First-principles data

Formula; Symmetry; Functional; Remark; Energy of mixing ΔE_mix (reference states: W2MoO9 and Cr2MoO9, both in space group Cmmm) [meV per atom]
CrWMoO9; P2/m; GGA-PBEsol; doubtful: the cell and its end members may not have kept one structure; 19.17